Calculated properties

Cu2TiBr6 [R-3, rhombohedral] by HSE06 hybrid DFT (remark: doubtful) → hole effective mass (harmonic mean over directions) 0.862 m₀